1. Sc3MoN4 in I-43m, #217: r2SCAN highest piezoelectric coupling k² for thickness-shear vibration 0.0 %, highest e31,f of a substrate-clamped film 0.00 C/m2, highest thin-film figure of merit for energy harvesting (e31,f²/ε) 0.0 GPa